{"compound": "RuCl2(CO)3 adsorbed on Al-terminated RuAl(100) precovered with 14.9 Al per nm²", "system": "1.61 nm² cell", "method": "rev-vdW-DF2", "remark": "the surface itself rearranges; it may split as it lands; the layer is metastable", "closest Ru(ads)–Al(surf) contact [Å]": 2.41, "closest C(ads)–Al(surf) contact [Å]": 2.02, "closest O(ads)–Al(surf) contact [Å]": 1.82, "closest Cl(ads)–Al(surf) contact [Å]": 2.21, "r_max(Ru–C), adsorbate-internal bonds [Å]": 2.35, "r_max(C–O), adsorbate-internal bonds [Å]": 1.51}